Formula & System & Method & Remark & log10 kr (s⁻¹, ZPE-corrected, T = 125 °C) & log10 kr (s⁻¹, ZPE-corrected, T = 400 °C) \\
\hline
germanium dangling bond with two Ge neighbors and one O neighbor, near the interface between Ge(001) and Al2O3 & 0.3 Å into the Ge from interface 2, the lower (001) face of Ge against Al2O3, total charge 0, reaction: Ge• + H2 → Ge-H + H & RPBE + transition-state theory with a kT/h prefactor & one path at one site in one model; the released atom ends up bonded, not free; an end point may not be fully relaxed; more than one step, with one saddle converged; not checked against measurements & 7.1 & 9.7 \\